DFT results

## a-SiO2 (4.1 OH/nm²), MoO2Cl2 adsorbed on a full inhibitor layer of 2,2,6,6-tetramethyl-3,5-heptanedione (enol) (bound by Hthd + OH* → C11H19O2* + H2O; 1.4 per nm²), 1.45 nm² cell, gas at 10 Pa
transition-state theory on ωB97M-V//r²SCAN+rVV10 results
remark: not checked against measurements; one patch of a glass that a learned potential made; the reference layer relaxed to a lower form; the slab has a lower form; with estimated vibrations
log10 of the equilibrium fractional coverage by the intact molecule, ignoring reactions (400 °C): -7.9